{"compound": "Cs2TaOCl5", "space_group": "I4mm", "method": "HSE06", "computed band gap [eV]": 4.15}
{"compound": "TaMoAs2", "space_group": "Imm2", "method": "LDA", "computed band gap [eV]": 0.00}
{"compound": "NiB", "space_group": "Cmcm, #63", "system": "+3% shear deformation between [010] and [100]", "method": "HSE06", "computed band gap [eV]": 0.00, "measured": "unstrained NiB (Cmcm): band gap 0 eV (metallic, no gap)"}
{"compound": "ZnV5", "space_group": "Cmmm, #65", "system": "lattice fixed to that of V5Au", "method": "PBEsol", "computed band gap [eV]": 0.00}
{"compound": "elpasolite GaKCs2F6", "method": "DD-r2SCANH", "computed band gap [eV]": 11.77}
{"compound": "SnCa2F8", "space_group": "C2/m, #12", "system": "+0.75% shear deformation between [010] and [001]", "method": "HSE06", "computed band gap [eV]": 7.08}
{"compound": "Sc4Sb3S", "space_group": "Cmmm, #65", "system": "lattice fixed to that of Sc4As3S", "method": "HSE06", "computed band gap [eV]": 0.00}
{"compound": "Sc2SeTe2", "space_group": "R-3m, #166", "method": "HSE06", "computed band gap [eV]": 0.86}
{"compound": "Y2CN2O2", "space_group": "P-3m1, #164", "system": "+4.5% shear deformation between [11-20] and [1-100]", "method": "r²SCAN", "computed band gap [eV]": 4.33}
{"compound": "K2NiF4-type SnBa2O4", "system": "+1.5% [100] uniaxial strain", "method": "GW (G₀W₀@HSE06)", "computed band gap [eV]": 4.91}
{"compound": "Al3RhCo2", "space_group": "Cmmm, #65", "system": "lattice fixed to that of Ru2RhAl3", "method": "BLYP", "computed band gap [eV]": 0.00}
{"compound": "Mg2RbCsP2", "space_group": "P4mm, #99", "method": "rSCAN", "computed band gap [eV]": 1.91}